DFT results

When the Hᵢ–Ti_Hf complex in hafnon (hafnium(IV) silicate) (charge 0, spin 1/2, about C1 symmetry, nucleus: O with 1 Si at 1.62 Å, 1 Hf at 2.11 Å and 1 Ti at 2.17 Å, 2.17 Å from the atom with the most spin) is calculated with r2SCAN on HSE06 geometries (remark: in a test radical the isotropic part was over 25% off the all-electron value), the a_iso(¹⁷O) is 2.34 MHz and the anisotropic part b of the ¹⁷O hyperfine interaction (A∥ = a_iso + 2b) is -0.84 MHz. We ran DD-PBE0 on HSE06 geometries on the Zr_Hf–C_O complex in hafnium(IV) oxide (HfO₂) [Pca2₁] (charge +1, spin 1/2, on the O site with 4 Hf at a mean 2.18 Å, about C1 symmetry, nucleus: O with 1 C at 1.43 Å, 3 Hf at 2.13 to 2.74 Å and 1 Zr at 2.18 Å, 1.43 Å from the atom with the most spin) (remark: the electron may be partly the host's own) and found that its a_iso(¹⁷O) is -11.0 MHz, its anisotropic part b of the ¹⁷O hyperfine interaction (A∥ = a_iso + 2b) is -18.5 MHz, its quadrupolar coupling constant χ of oxygen-17 is -7.86 MHz and its site spin magnetisation (Voronoi-cell integration) is 0.104 electrons.